Crystal & Space group & Case & Theory & Result \\
\hline
LuSnF7 & P2_1/c & - & r²SCAN & shear modulus μ 40 GPa; E 97 GPa \\
(10-10)-oriented Al2Te3 surface & P6_1 & - & r2SCAN+rVV10 & IP 5.44 eV \\
Ni2Pd13 & P-1 & (11-2) surface & r²SCAN & hydrogen adsorption energy calculated with the r²SCAN functional -0.54 eV; energy of adsorption of CO (r²SCAN meta-GGA) -1.91 eV; E_ads(H) − E_ads(CO) (r²SCAN) 1.37 eV \\
Zr2TaC2Sb2 & R-3m & - & r²SCAN & formation energy -0.69 eV atom⁻¹ \\